DFT results

[PBEsol] Zr3RhNiAuZn3 (space group P3, no. 143), neutral antisite gold on the zirconium sublattice, supercell of 27 atoms: density of states within about 0.4 eV of the Fermi level = 0.618 states/eV per atom
[r²SCAN+SOC] ScZr8 (space group I4/mmm, no. 139): density of states within about 0.2 eV of the Fermi level = 1.480 states/eV per atom
[r2SCAN] BaMg11Zn (space group C2/m, no. 12), neutral vacancy on the barium sublattice, supercell of 52 atoms: density of states within about 0.4 eV of the Fermi level = 0.437 states/eV per atom
[HSE06+D3(BJ)] Pt3SSe3Te2 (space group Cm, no. 8), neutral antisite selenium on the tellurium sublattice (site 1 of 2), 27-atom supercell, referenced to the pure elements (remark: doubtful: it includes the strain energy of another functional's geometry): formation energy = 0.19 eV